DFT-PBEsol run on YMn3AlGa3O12 in R-3 (remark: not the ground state) finished: harmonic average of the effective mass of holes over crystal directions = 2.599 m0, Voigt–Reuss–Hill shear modulus = 106.8 GPa, VRH-averaged elastic modulus E = 274.9 GPa, frequency of the highest optical mode at Γ in the computed cell = 656.6 cm^-1, largest on-site spin moment = 3.325 μ_B, ΔH_mix relative to YMn3Al4O12 (Im-3) and YMn3Ga4O12 (Im-3) = 2.687 meV atom⁻¹
DFT-PBEsol run on Zn3SiGe2P6 in C2 finished: longitudinal sound velocity v_l (polycrystalline) = 6.255 km s⁻¹, polycrystalline transverse sound velocity = 3.603 km s⁻¹, elastic Debye temperature θ_D = 443.9 K
r2SCAN+D3(BJ) run on SbTe in P-3m1, Ga_{Sb} (site 2 of 3), dopant: Ga, 5.56% finished: calculated E_gap (HOMO-LUMO) = 0.000 eV
HSE12 run on TiSnSe4 in C2/m, two-dimensional crystal, 4 monolayers finished: work function Φ = 6.22 eV
DFT (r2SCAN) run on Ti2Si3C5 in Imm2, Ge_{C} (next to 4 Si), 1-in-25 replacement finished: ΔE_sub = 2.67 eV
Stillinger-Weber (force field) run on Zn5SeTe4 in I-4m2 finished: average volume per atom = 27.2 Å³ per atom
DFT (r2SCAN) run on MnAu4Al2 in I4/mmm, Mg_{Mn}, 1-in-4 replacement (remark: doubtful: it relaxed to a cell whose proportions differ from the given one's by over 8%) finished: density of states N(E) averaged over approximately E_F ± 0.4 eV = 0.333 states/eV per atom, spin polarisation near the Fermi level = -2.43 %, net μ_spin per cell = 4.555 μ_B, largest on-site spin moment = 4.087 μ_B
hybrid DFT (HSE06) run on Y2RuNi in P4/mmm, Hf_{Y}, 1-in-16 replacement finished: ΔE_sub = -0.36 eV
DFT-PBEsol run on In6AlP5Sb2 in R3m finished: bulk modulus B_0 = 59 GPa
HISS run on Mg3RhAg2 in P-3m1, (10-10)-oriented surface, t_film = 7.8 Å finished: work function Φ = 3.81 eV
DFT (r2SCAN) run on VNi5 in C2/m finished: density of states N(E) averaged over approximately E_F ± 0.2 eV = 0.997 states/eV per atom
DFT (r2SCAN) run on MgHfZrPd in P4mm, Ti_{Hf}, 1-in-8 replacement finished: density of states N(E) averaged over approximately E_F ± 0.4 eV = 0.554 states/eV per atom
DFT (r2SCAN) run on Hf3Ta3NbC7 in I4mm, P_{C} (site 1 of 7), dopant: P, 14.3% finished: unit-cell parameter a = 3.223 Å, c = 34.34 Å, ⟨d⟩ from the doped site to its 6 NNs = 2.652 Å, ΔV_atom/V_atom = 9.217 %
DFT-PBEsol run on MgPbP2 in I-42d finished: average volume per atom = 26.2 Å³ per atom
PET-OMat-S (machine-learned potential) run on Zr5Ge3O in P-31m, Pb substituting for Zr (8-fold site), 1 in 30 finished: ΔE_sub = 3.24 eV
DFT-PBEsol run on Mn2FeCo in R3m, (11-20)-oriented surface, t_film = 7.3 Å (remark: doubtful) finished: surface formation energy = 3.18 J/m^2
DFT-PBEsol run on Ca4Al2N in I41/amd, (110) surface, 6.8 Å film finished: work function Φ = 2.77 eV
DFT (r2SCAN) run on Li2PdI6, Mg_{Li} in a sheet, 1-in-8 replacement finished: unit-cell parameter a = 7.128 Å, separation of the outermost nuclei along the surface normal = 3.234 Å, ⟨d⟩ from the doped site to its 6 NNs = 2.907 Å, change in the in-plane area per atom = 0.091 %
hybrid DFT (HSE06) run on Au3Cu2Zn3 in P-62m, (10-10)-oriented surface, t_film = 6.0 Å finished: work function Φ = 4.36 eV
DFT (r2SCAN) run on In4AlP3As2 in Cm, Se substituting for As, 1 in 6 finished: unit-cell parameter a = 7.232 Å, b lattice parameter = 21.02 Å, c = 4.163 Å, ⟨d⟩ from the doped site to its 4 NNs = 2.694 Å, ΔV_atom/V_atom = 1.436 %
PET-OMat-S (machine-learned potential) run on ZrPd2Sb in P63/mmc, V_{Pd}^{×}, 32-atom supercell, referenced to the pure elements finished: formation enthalpy = 1.17 eV
rSCAN run on Cu2Sb-type MnAlGe, Si_{Al}, 1-in-8 replacement finished: density of states N(E) averaged over approximately E_F ± 0.4 eV = 0.373 states/eV per atom, spin polarisation near the Fermi level = 27.78 %, net μ_spin per cell = 19.89 μ_B, largest on-site spin moment = 2.746 μ_B
hybrid DFT (HSE06) run on ScWN3 in P21/m, (010)-oriented surface, t_film = 3.5 Å finished: electron affinity (EA) = 2.53 eV
DFT (r2SCAN) run on MgLaY, film, in (100) orientation,, thickness ~8 Å, Cd replacing the outermost Mg atoms finished: work function Φ = 3.12 eV